At the r2SCAN+rVV10 with HSE06 band edges level, F-43m BeTe(110) on Cmc21 HfGeTe4(010) shows a valence band discontinuity ΔEv (positive if higher in BeTe) of -0.124 eV and a conduction band discontinuity ΔEc (positive if higher in BeTe) of 1.61 eV. At the r2SCAN+rVV10 level, Pm-3m TiIr3(100) on Fm-3m Au(100) shows a work of separation of 4.09 J m⁻², a shortest film–substrate distance of 2.67 Å and a work function difference (TiIr3 minus Au) of -0.0674 eV. Measurements on the interface of GaAs with Ga0.5In0.5P find a valence band offset of 0.3 eV (GaAs's edge is the higher, lattice-matched). Measurements on the interface of GaAs with In0.5Ga0.5P find a conduction band offset of 0.12 eV (In0.5Ga0.5P's edge is the higher). According to HSE06 + spin-orbit coupling, In0.5Ga0.5P/GaAs on GaAs(001) has a conduction band discontinuity ΔEc (positive if higher in GaAs) of -0.174 eV, a valence band discontinuity ΔEv (positive if higher in In0.5Ga0.5P) of -0.439 eV, a computed band gap of In0.5Ga0.5P of 1.92 eV and a computed band gap of GaAs of 1.30 eV. At the r2SCAN+rVV10 with HSE06 band edges level, the MoSeTe/PtTeSe vdW heterojunction (remark: this method failed a lab check: barrier for holes) shows a valence band discontinuity ΔEv (positive if higher in PtTeSe) of -0.430 eV. At the r2SCAN+rVV10 level, an orthorhombic La3TaO7(100)/tetragonal BaSrTi2O6(110) [perovskite (100)] junction shows a work of separation of 1.98 J m⁻², a shortest film–substrate distance of 1.89 Å and a potential step due to the interface dipole of -2.92 eV. According to r2SCAN+rVV10, a cubic AlP(100)/orthorhombic Na2S5(011) junction has a work of separation of 1.11 J m⁻², a shortest film–substrate distance of 2.11 Å and a potential step due to the interface dipole of 0.219 eV. At the r2SCAN+rVV10 with HSE06 band edges level, triclinic HfZrO4(001) [baddeleyite (001)] on cubic SrSe(100), lattice match 2 shows a valence band discontinuity ΔEv (positive if higher in HfZrO4) of -2.50 eV and a conduction band discontinuity ΔEc (positive if higher in HfZrO4) of -0.0743 eV. According to r2SCAN+rVV10, double-layer TiNI has a work of separation of 0.275 J m⁻², a shear-mode force constant per unit area of 16.2 GPa/nm and a van der Waals gap (nucleus to nucleus) of 3.25 Å. At the r2SCAN+rVV10 with HSE06 band edges level, cubic AgBr(100) on zircon-type ZrSiO4(110) shows a valence band discontinuity ΔEv (positive if higher in AgBr) of 2.83 eV and a conduction band discontinuity ΔEc (positive if higher in AgBr) of -1.72 eV. At the r2SCAN+rVV10 with HSE06 band edges level, the body-centered cubic Ta(110)/orthorhombic CaTiO3(010) contact, lattice match 4 (remark: this method failed a lab check: a barrier's change between two metals on one substrate) shows an electron injection barrier of 0.248 eV and a hole injection barrier of 3.68 eV. At the r2SCAN+rVV10 level, a monoclinic ZrTe3(001)/face-centered cubic Au(110) junction shows a work of separation of 1.21 J m⁻², a shortest film–substrate distance of 2.71 Å and a work function difference (ZrTe3 minus Au) of -0.0579 eV. At the r2SCAN+rVV10 level, a double perovskite Ca3WO6(001)/tetragonal SrS2(112) junction shows a work of separation of 0.920 J m⁻², a shortest film–substrate distance of 2.40 Å and a potential step due to the interface dipole of -0.0611 eV. At the r2SCAN+rVV10 level, baddeleyite-type HfO2(−111) with a Rh(111) overlayer (remark: this method failed a lab check: a work of adhesion's change between two substrates) shows a work of separation of 1.47 J m⁻², a min(W_sep, 2γ_metal) of 1.47 J m⁻² and a contact angle of 117 degrees. At the r2SCAN+rVV10 with HSE06 band edges level, Pmc21 ScAlN2(110) [wurtzite (10-10)] on Fm-3m CaS(100) shows a valence band discontinuity ΔEv (positive if higher in ScAlN2) of -0.223 eV and a conduction band discontinuity ΔEc (positive if higher in ScAlN2) of 0.591 eV. At the r2SCAN+rVV10 level, Pm-3m CsPbBr3(110) on F-43m GaAs(110) shows a work of separation of 0.438 J m⁻², a shortest film–substrate distance of 2.54 Å and a potential step due to the interface dipole of -0.191 eV. According to r2SCAN+rVV10 with HSE06 band edges, the hexagonal SrAg5(0001)/monoclinic AlGa3N4(010) [wurtzite (11-20)] contact (remark: this method failed a lab check: a barrier's change between two metals on one substrate) has an electron injection barrier of 1.31 eV and a hole injection barrier of 2.42 eV. At the r2SCAN+rVV10 level, the MoO3/CdI2 vdW heterojunction (remark: unreliable, as it has next to no gap) shows an interlayer binding energy of 7.51 meV Å⁻², a van der Waals gap of 3.21 Å and an interface dipole barrier of 0.391 eV. At the r2SCAN+rVV10 level, Im-3m Nb(110) on P63mc BeO(10-10), fit 2 shows a shortest film–substrate distance of 2.38 Å and a potential step due to the interface dipole of 1.21 eV. At the r²SCAN level, an Au contact on SiGe(100) shows a specific interface energy γi of 0.437 J m⁻². According to r2SCAN+rVV10, Pnma NiSi(011) on P-3m1 CaZn2As2(10-11) has a shortest film–substrate distance of 2.38 Å and a potential step due to the interface dipole of 1.14 eV. According to r2SCAN+rVV10, P21/m Pt6Si5(001) on R-3m B6As(0001), fit 2 (remark: this method failed a lab check: work of separation) has a work of separation of 3.39 J m⁻². At the r2SCAN+rVV10 level, P6/mmm TaB2(10-11) on Fm-3m Al(100) shows a work of separation of 2.31 J m⁻², a shortest film–substrate distance of 2.17 Å and a work function difference (TaB2 minus Al) of 0.163 eV. According to r2SCAN+rVV10, a tetragonal TiAl3(101)/cubic spinel ZnAl2S4(111) junction (remark: this method failed a lab check: work of separation) has a work of separation of 1.72 J m⁻². According to r2SCAN+rVV10 with HSE06 band edges, the cubic HfN(100)/tetragonal Ba2ZrO4(001) contact (remark: this method failed a lab check: a barrier's change between two metals on one substrate) has an electron injection barrier of 0.175 eV and a hole injection barrier of 4.43 eV.